Computed values

Cu2MnPt in P4/mmm (under 10 GPa pressure) was studied in DFT-PBEsol, where its density of states within about 0.2 eV of the Fermi energy equals 0.384 states/eV per atom, its avg. Fermi velocity vF equals 4.729 10⁵ m/s, its spin polarization near the Fermi level equals -25.37 %, its maximum spin magnetic moment on a single atom equals 3.722 μ_B and its atomic orbital magnetic moment (most magnetic element) equals 0.012 μ_B. Within DFT-r2SCAN, Al3As4In3P2 in Cm (under 0.5 GPa pressure) is found to have a calculated minimum direct band gap of 1.424 eV. Within DFT-r2SCAN, CoKO2 in P6_3/mmc is found to have an electron effective mass of 1.44 m_e. Within MACE-MPA-0 (machine-learned potential), Sc2NiIn8 in P4/mmm (remark: without LO-TO splitting) is found to have a top zone-centre optical mode of 183 cm^-1.